DFT results

Task: estimate the DFT-r2SCAN result for Ba3CdTe2O9 (P-3m1).
Answer: colour CIELAB (L*) 36, colour CIELAB (a*) 3, colour CIELAB (b*) -3 and colour CIELAB (C*) 4